Calculated properties

## Rb<sub>2</sub>PdAgF<sub>6</sub> (space group I4/mmm), neutral fluorine vacancy defect (site 2 of 2), 30-atom supercell, elemental reference states
DFT (r2SCAN) results
remark: doubtful: it includes the strain energy of another functional's geometry
defect formation enthalpy ΔH<sub>f</sub>: 2.82 eV

## Mg<sub>2</sub>OsRuO<sub>8</sub> (space group P2)
SOGGA results
remark: doubtful: it includes the strain energy of another functional's geometry
mixing energy relative to MgRuO<sub>4</sub> and MgOsO<sub>4</sub> in the P2/c structure: -10.16 meV/atom

## ordered Hf<sub>0.5</sub>Zr<sub>0.5</sub>S<sub>1.5</sub>Se<sub>0.5</sub> (space group C2/m), nanosheet, 5-layer slab
r2SCAN+D3(BJ) results
⟨d<sub>NN</sub>⟩: 2.565 Å
geometric thickness (center to center of the outermost atoms): 26.94 Å
average layer-to-layer distance: 5.973 Å

## LiLa<sub>3</sub>Ti<sub>4</sub>O<sub>12</sub> (space group Cm)
DFT-PBEsol results
near-Fermi-level density of states (DOS, window half-width ≈ 0.4 eV): 0.311 states/eV per atom

## KHgTlTe (space group F-43m), (110) facet, 11.3 Å thin film
LAK results
remark: doubtful: the cells may differ in a second way, such as a distortion that only some of them made, so their differences needn't come from the stated change
E<sub>vac</sub> − E<sub>CBM</sub>: 2.44 eV

## ordered Si<sub>0.5</sub>Ge<sub>0.125</sub>Sn<sub>0.375</sub> (space group P3m1), neutral silicon vacancy defect (site 3 of 4), 32-atom supercell, elemental reference states
BEEF-vdW results
remark: doubtful: it includes the strain energy of another functional's geometry
defect formation enthalpy ΔH<sub>f</sub>: 1.30 eV

## GaB<sub>5</sub>P<sub>6</sub> (space group Cm), neutral boron-on-phosphorus antisite (site 2 of 6), 24-atom supercell
DFT-PBEsol results
near-Fermi-level density of states (DOS, window half-width ≈ 0.4 eV): 0.116 states/eV per atom

## alpha-Sr2VO4 (space group I4/mmm), Ru substituting for V, 1 in 5
PBEsol+DMFT results
maximum dynamically screened moment of a d shell in the paramagnetic state: 0.496 μB
max. instantaneous d moment: 1.507 μB

## LiZrSe<sub>2</sub>, film, in (11-20) orientation,, roughly 11 Å in thickness, outermost Se sites occupied by Te
hybrid DFT (HSE06) results
electron work function: 4.41 eV

## Cd3HgS3Te (space group Pmm2)
hybrid DFT (HSE06) results
remark: doubtful: it includes the strain energy of another functional's geometry
E<sub>f</sub>: -0.57 eV per atom

## HfWO<sub>4</sub> (space group I4<sub>1</sub>md), (110) facet, 9.6 Å thin film
DFT (LDA) results
remark: doubtful: the gap is so narrow that the bands may be crossed or inverted
calculated energy gap: 0.06 eV

## TiPt<sub>3</sub>Se<sub>8</sub> (space group P-3m1), neutral fluorine in an interstitial position, 36-atom supercell
HSE06+D3(BJ) results
near-Fermi-level density of states (DOS, window half-width ≈ 0.4 eV): 0.122 states/eV per atom

## Fe3Co4Pt (space group I4/mmm)
HSEsol results
near-Fermi-level density of states (DOS, window half-width ≈ 0.4 eV): 0.377 states/eV per atom
spin polarization P close to the Fermi level: -42.09 %
highest spin moment of any atom: 3.414 μB

## ZrCoSi (space group Pnma), (100) facet, 6.4 Å thin film
vdW-DF-cx results
electron work function: 4.34 eV

## ordered In<sub>0.5</sub>Ga<sub>0.5</sub>As (space group Pmc2<sub>1</sub>), neutral gallium vacancy defect, 32-atom supercell, elemental reference states
DFT-PBEsol results
defect formation enthalpy ΔH<sub>f</sub>: 3.04 eV

## Y<sub>2</sub>CuGe<sub>6</sub> (space group Amm2)
DFT-PBEsol results
E<sub>f</sub>: -0.50 eV per atom

## HfRhP (space group P31m), neutral rhodium-on-hafnium antisite, 27-atom supercell, elemental reference states
DFT (r2SCAN) results
defect formation enthalpy ΔH<sub>f</sub>: 2.35 eV

## ordered In<sub>0.2</sub>Ga<sub>0.8</sub>P<sub>0.8</sub>As<sub>0.2</sub> (space group Cm), zinc at the gallium position (site 3 of 4), site fraction 1/12
hybrid DFT (HSE06) results
remark: doubtful: it includes the strain energy of another functional's geometry
ΔE<sub>sub</sub>: 1.28 eV

## SnPtO4 (space group C2/m), sheet, 2 layers
rVV10 results
hole effective mass (harmonic mean over directions): 2.032 m0

## ordered Mg<sub>0.75</sub>Hg<sub>0.25</sub>S (space group Cmmm), phosphorus at the sulfur position (next to 2 Hg and 4 Mg), site fraction 1/16
DFT-PBEsol results
ΔE<sub>sub</sub>: 2.22 eV

## HfLi2Au2Hg (space group Cm)
DFT (r2SCAN) results
volume: 17.9 Å³/atom

## ordered MoS<sub>1.5</sub>Se<sub>0.5</sub> (space group R3m), phosphorus at the selenium position (site 1 of 2), site fraction 1/6
DFT (LDA) results
remark: doubtful
cell spin magnetic moment: 0.000 μB
highest spin moment of any atom: 0.000 μB

## AlB2-type MoB<sub>2</sub>, zirconium at the molybdenum position, x_Zr = 5.56%
DFT-PBEsol results
near-Fermi-level density of states (DOS, window half-width ≈ 0.4 eV): 0.474 states/eV per atom

## Pd<sub>2</sub>B (space group Pnnm), (010) facet, 5.1 Å thin film
HSEsol results
remark: doubtful
near-Fermi-level density of states (DOS, window half-width ≈ 0.2 eV): 0.361 states/eV per atom

## Cs<sub>4</sub>CaF<sub>5</sub> (space group I4/m)
DFT-PBEsol results
lowest zone-centre optic mode frequency (negative when imaginary): 33.11 cm⁻¹

## Nb2TiSiC4 (space group P3m1), Bi substituting for Nb (site 2 of 2), 1 in 8
hybrid DFT (HSE06) results
remark: doubtful: it includes the strain energy of another functional's geometry
ΔE<sub>sub</sub>: 4.38 eV

## Ag3AuO6 (space group P1)
hybrid DFT (HSE06) results
calculated energy gap: 1.86 eV

## Cu2NiO3 (space group Pmmn), (100) surface, 3.9 Å film
hybrid DFT (HSE06) results
remark: not the ground state
highest spin moment of any atom: 1.717 μB

## InGa<sub>5</sub>P<sub>6</sub> (space group Pmm2), neutral phosphorus-on-gallium antisite (site 3 of 3), 24-atom supercell
DFT-PBEsol results
calculated energy of the lowest unoccupied state relative to the highest occupied state: 0.000 eV

## Ba<sub>2</sub>MgBi<sub>2</sub> (space group Cmc2<sub>1</sub>)
PET-MAD-S 1.6 (machine-learned potential) results
lowest zone-centre optic mode frequency (negative when imaginary): 39.57 cm⁻¹

## MgAuAg<sub>3</sub> (space group C2/c), copper at the magnesium position, site fraction 1/6
DFT (r2SCAN) results
near-Fermi-level density of states (DOS, window half-width ≈ 0.4 eV): 0.257 states/eV per atom

## CaCo<sub>2</sub>Si<sub>2</sub>N (space group I4/mmm), (100) facet, 5.5 Å thin film
r2SCAN+rVV10 results
near-Fermi-level density of states (DOS, window half-width ≈ 0.2 eV): 0.560 states/eV per atom